With transition-state theory on HSE06-D3(BJ)//r2SCAN+rVV10, we obtain for tetrakis(dimethylamido)hafnium adsorbed on a full inhibitor layer of acetic acid (bound by AcOH + OH* → C2H3O2* + H2O; 5.7 per nm²), less one molecule per cell, on native cobalt oxide, modelled as wurtzite CoO(0001) with 5.7 bridging OH/nm² (1.40 nm² periodic slab model) (remark: not checked against measurements; with estimated vibrations) an Arrhenius desorption activation energy of the intact molecule at 250 °C of 0.72 eV, a log10(k_des/s⁻¹) for molecular desorption at 150 °C of 10.5 and a log10(k_des/s⁻¹) for molecular desorption at 250 °C of 12.1.

With transition-state theory on rev-vdW-DF2//r2SCAN+rVV10, we obtain for Hf(NO3)4 adsorbed on a full inhibitor layer of butanethiol (bound by BuSH → C4H9S* + ½ H2; 6.1 per nm²) on bare Cu(111) surface (1.48 nm² periodic slab model) (remark: not checked against measurements; with estimated vibrations) an Arrhenius desorption activation energy of the intact molecule at 250 °C of 0.56 eV, a log10(k_des/s⁻¹) for molecular desorption at 150 °C of 11.0 and a log10(k_des/s⁻¹) for molecular desorption at 250 °C of 12.3.

With transition-state theory on rev-vdW-DF2//r2SCAN+rVV10, we obtain for trichloro(cyclopentadienyl)hafnium adsorbed on a full inhibitor layer of acetylacetone (enol) (bound by Hacac + NH2* → C5H7O2* + NH3; 3.4 per nm²) on a-Si₃N₄ surface bearing 4.3 NH₂ groups and 4.3 NH groups per nm² (1.16 nm² periodic slab model) (remark: not checked against measurements; one patch of a glass that a learned potential made; the slab has a lower form; with estimated vibrations) an Arrhenius desorption activation energy of the intact molecule at 250 °C of 0.97 eV, a log10(k_des/s⁻¹) for molecular desorption at 150 °C of 9.1, a log10(k_des/s⁻¹) for molecular desorption at 250 °C of 11.3 and a log10(k_des/s⁻¹) for molecular desorption at 350 °C of 12.8.

With transition-state theory on optB88-vdW//r2SCAN+rVV10, we obtain for tetrakis(dimethylamido)hafnium adsorbed on a full inhibitor layer of 2,2,6,6-tetramethyl-3,5-heptanedione (enol) (bound by Hthd → C11H19O2* + ½ H2; 1.3 per nm²) on bare W(110) (1.48 nm² cell) (remark: not checked against measurements; with estimated vibrations) an Arrhenius desorption activation energy of the intact molecule at 250 °C of 0.97 eV, a log10(k_des/s⁻¹) for molecular desorption at 150 °C of 7.5, a log10(k_des/s⁻¹) for molecular desorption at 250 °C of 9.7 and a log10(k_des/s⁻¹) for molecular desorption at 350 °C of 11.2.

Calculations on dichlorobis(cyclopentadienyl)hafnium adsorbed on a full inhibitor layer of acetic acid (bound by AcOH + OH* → C2H3O2* + H2O; 3.4 per nm²) on amorphous SiO2 with 4.1 OH per nm² (1.45 nm² cell) with transition-state theory on r2SCAN+rVV10 (remark: not checked against measurements; one patch of a glass that a learned potential made; the slab has a lower form; with estimated vibrations) yield an Arrhenius desorption activation energy of the intact molecule at 250 °C of 0.82 eV, a log10 of the desorption prefactor of the molecularly adsorbed species in s⁻¹ at 250 °C of 17.6, a log10(k_des/s⁻¹) for molecular desorption at 150 °C of 7.8, a log10(k_des/s⁻¹) for molecular desorption at 250 °C of 9.7 and a log10(k_des/s⁻¹) for molecular desorption at 350 °C of 11.0.

Calculations on (diethylamino)trimethylsilane adsorbed on OH-terminated amorphous HfO₂ (6.7 OH nm⁻²) (1.19 nm² periodic slab model) with transition-state theory on HSE06-D3(BJ)//r2SCAN+rVV10 (remark: not checked against measurements; one patch of a glass that a learned potential made) yield an Arrhenius desorption activation energy of the intact molecule at 250 °C of 1.13 eV, a log10(k_des/s⁻¹) for molecular desorption at 150 °C of 5.6, a log10(k_des/s⁻¹) for molecular desorption at 250 °C of 8.2, a log10(k_des/s⁻¹) for molecular desorption at 350 °C of 10.0 and a log10(k_des/s⁻¹) for molecular desorption at 450 °C of 11.2.

With transition-state theory on optB88-vdW//r2SCAN+rVV10, we obtain for HfCl4 adsorbed on a full inhibitor layer of trimethoxy(propyl)silane (bound by Si(nPr)(OMe)3 → SiC5H13O2* + CH2O* + ½ H2; 2.0 per nm²) on bare Mo(110) surface (1.54 nm² periodic slab model) (remark: not checked against measurements; it binds more strongly between the inhibitors; with estimated vibrations) an Arrhenius desorption activation energy of the intact molecule at 250 °C of 0.51 eV, a log10(k_des/s⁻¹) for molecular desorption at 150 °C of 10.4, a log10(k_des/s⁻¹) for molecular desorption at 250 °C of 11.6 and a log10(k_des/s⁻¹) for molecular desorption at 350 °C of 12.3.

With transition-state theory on r2SCAN+rVV10, we obtain for acetic acid adsorbed on TiN(100) (clean surface) (1.16 nm² periodic slab model) (remark: not checked against measurements; its electronic state is in doubt) an Arrhenius desorption activation energy of the intact molecule at 250 °C of 1.16 eV, a log10 of the desorption prefactor of the molecularly adsorbed species in s⁻¹ at 250 °C of 17.2, a log10(k_des/s⁻¹) for molecular desorption at 150 °C of 3.3, a log10(k_des/s⁻¹) for molecular desorption at 250 °C of 5.9, a log10(k_des/s⁻¹) for molecular desorption at 350 °C of 7.7 and a log10(k_des/s⁻¹) for molecular desorption at 450 °C of 9.0.